DFT results

Within Stillinger-Weber (force field), Hg4Cd3ZnTe8 in Cm, No. 8 is found to have a V/N of 33.1 Å3/atom. Within DFT (PBEsol), Ag8SiGe3S12 in P1 is found to have a V/N of 21.0 Å3/atom. B2AsP in P-4m2, No. 115 was studied in DFT (r2SCAN), where its V/N equals 12.6 Å3/atom. Within r2SCAN+D3(BJ), BiSc2SbSe6 in Cm, No. 8 is found to have a V/N of 25.9 Å3/atom.